Within r2SCAN+U, MnTiMoO6 (space group P42nm) (remark: has imaginary modes) is found to have a most negative phonon frequency of -163 cm⁻¹ and a highest lattice vibrational frequency of 805 cm⁻¹. BaAg(SeO3)2 (space group C2/c) was studied in DFT (r2SCAN) (remark: has imaginary modes), where its most negative phonon frequency equals -66 cm⁻¹.